Calculated properties

At the DFT (PBEsol) level, TiO2:Sn (rutile, 1 Sn_Ti in 8 f.u.) (monodomain P1 film, (101) orientation, epitaxially clamped to MoO2, axes of the rutile aristotype, constant-strain response at 0 K) (remark: the same calculation in r2SCAN+rVV10 missed its lab check; for one orientation of the dopants; the cell is polar, so this may be a frozen ferroelectric's response; undoped rutile TiO2 comes out much too soft) shows a min. principal dielectric constant (static) of 70.0, a middle eigenvalue of the static dielectric tensor of 84.7 and a highest principal value of the static permittivity tensor of 138.
At the PBEsol on HSE06 geometries level, interstitial W in monoclinic HfO2 (P21/c) (charge +1, spin 1/2, about C1 symmetry, nucleus: Hf with 7 O at 2.04 to 2.26 Å, 4.94 Å from the atom with the most spin) shows a ∫(ρ↑ − ρ↓) dV over the atom's Voronoi cell of 0.009 electrons.
According to B2GP-PLYP-D3(BJ)//ωB97X-D3(BJ), the Cl-loss channel forming IrF2⁻ in DEA to gaseous IrF2Cl (remark: not checked against measurements) has a 0 K thermochemical limit for the reaction of -0.22 eV.
According to r2SCAN ΔSCF on r2SCAN+rVV10 geometries, a C atom (bonded to H, 2 C and Zr; one of 5 alike) of intact adsorbed ZrCp(NMe2)3 on pristine molybdenum (110) substrate (at a coverage of 0.89/nm²) (remark: not checked against measurements; the hole is probably overscreened in this small cell; a charge-transfer final state, so the main line may lie higher) has a core-level C 1s binding-energy shift (relative to C bonded to H, 2 C and Zr in gaseous ZrCp(NMe2)3, after adding the adsorbate-free surface's work function) of -0.03 eV and a final-state (screening) part of the C 1s shift (relative to C bonded to H, 2 C and Zr in gaseous ZrCp(NMe2)3, after adding the adsorbate-free surface's work function) of -1.70 eV.
According to r2SCAN+rVV10//rev-vdW-DF2, the cleavage of one Cl atom from adsorbed CH3Cl to form CH3* and Cl* on the Sc/Si termination of ScSi(010) (axes chosen so that c < a < b) (remark: the same calculation in rev-vdW-DF2 missed its lab check) has an E_TS − E(gas-phase reactant) of -0.50 eV.
According to HSE06 on r2SCAN geometries, tetragonal SnO2 (P42/mnm) doped with 8.6×10²⁰ cm⁻³ Si (3.12% of the Sn sites) (regularly spaced neutral dopants, constrained to the pristine r2SCAN cell, no SO coupling) (remark: this method missed its lab check) has a theoretical doping-induced band gap change between the host-like band edges of -0.165 eV.
According to r2SCAN+SOC, A15 Nb3Te (after r2SCAN structural relaxation) has a specific Sharvin conductance, (001) plane of 0.612 ×10¹⁵ S/m², a specific Sharvin conductance, (110) plane of 0.562 ×10¹⁵ S/m² and a specific Sharvin conductance, (111) plane of 0.564 ×10¹⁵ S/m².
According to DFT (r2SCAN), an O atom (neighbours Ga at 1.90 Å (which has 4 O), Ga at 1.91 Å (4 O), Ga at 2.00 Å (5 O); 2.62 Å from the defect) at an O vacancy (charge +1; the missing O was bonded to 3 Ga; nearest metals Ga at 1.8 Å, Ga at 1.8 Å, Ga at 1.9 Å, Ga at 3.4 Å and Ga at 3.5 Å) in Ga2O3 (amorphous) (remark: not checked against measurements; a learned potential made the glass; this form is never the stable one in HSE06) has an A_iso(¹⁷O) of -73.0 MHz, an oxygen-17 principal hyperfine parameter A of smallest magnitude of -59.0 MHz, an oxygen-17 principal hyperfine parameter A of intermediate magnitude of -60.0 MHz and a principal ¹⁷O hyperfine coupling constant of largest magnitude of -100 MHz.
At the DD-r2SCAN level, Cu on Zn's site next to a vacancy of Zn in wurtzite ZnO (P63mc) (in its lowest form at each charge) (remark: not checked against measurements) shows a relaxation volume of the defect with charge 0 of 1.9 Å3, a formation energy sensitivity to equibiaxial tensile strain in the (001) plane for the defect with charge 0, ∂E_form/∂ε of -18 meV/%, a lowest slope of formation energy vs. tensile strain among defect orientations, uniaxial stress along [100], charge 0 of -15 meV/% and a strain derivative of the defect formation energy for uniaxial stress along [100] (tensile strain positive), charge state 0, maximum over defect orientations of 15 meV/%.
At the r2SCAN with HSE06 band edges level, a N-on-O substitution in indium gallium zinc oxide (ZnInGaO4) (R3m, no. 160) (site 3a, first coordination shell 3 × Ga, average site–Ga distance 1.91 Å) (remark: this method missed its lab check on levels) shows a zero-phonon line for hole capture in charge state -1 of 2.38 eV, a Franck–Condon shift for hole capture at charge -1 of 0.81 eV, an avg. phonon energy (h⁺ capture at q = -1) of 52 meV, a Huang–Rhys factor S (lower bound, hole capture, q = -1) of 15.7, a classical nonradiative hole-trapping barrier (defect charge -1 before capture) of 0.76 eV and a full width at half maximum of the emission band at 300 K for hole capture at charge -1 of 0.55 eV.
At the PBE0-D3(BJ)//ωB97X-D3(BJ) level, the gas-phase dissociation CrOF4 → CrOF3 + F (remark: not checked against measurements; the double hybrid and the other functionals disagree) shows a bond dissociation energy (BDE) at 0 K of 1.50 eV.
At the r2SCAN+rVV10 on rescaled rev-vdW-DF2 geometries level, substitutional I at the Al site 2.1 Å below the Al/Ni-terminated NiAl(110) surface (remark: the same calculation in rev-vdW-DF2 missed its lab check on pure metals) shows a substitutional formation energy E_f (μ_I from gaseous HI minus 1/2 H2, μ_Al from bulk solid Al) of 4.84 eV and a segregation energy ΔE_seg referenced to a like site 4.2 Å beneath the surface (negative values favour this site) of -0.33 eV.
At the HSE06 on r2SCAN geometries level, slip by 1/2[1-10] on (111) in Si (Fd-3m) (in the shuffle set, under 2% tensile biaxial strain in the plane) (remark: not checked against measurements; the cell has little or no gap) shows an unstable stacking-fault energy, relaxed only along the normal of 1988 mJ/m².
According to DFT (r2SCAN), H interstitial in amorphous In-Ga-Zn-O (In:Ga:Zn = 5:1:3) (total charge -1, r(H–In)₁ = 1.77 Å, r(H–In)₂ = 2.00 Å, r(H···O) = 2.24 Å to the nearest O) (remark: a learned potential made the glass; this method's wavenumbers just missed their lab check) has a highest harmonic vibrational frequency of H of 1711 1/cm and a q_Bader(H) of -0.41 e.
At the RPBE//rev-vdW-DF2 level, HF(ads) on CO-precovered Ru(0001) with a CO areal density of 3.9 × 10^14 cm⁻² (slab cell with a surface area of 1.02 nm²) (remark: the same calculation in rev-vdW-DF2 missed its lab check on clean surfaces) shows an energy of adsorption (negative = exothermic) of 0.13 eV.
At the rev-vdW-DF2 level, an ordered monolayer of the thiol C4H10S (R-SH → RS* + ½ H2, R = butyl) on pristine (100) facet of Cu (3.94 molecules/nm², 1 per cell) (remark: without the metal adatoms that real thiolates bind) shows a number of gauche defects in the tails of 0 per cell, a mean molecule–substrate bond count of 4 per molecule and a mean bond length between adsorbate S and surface Cu of 2.38 Å.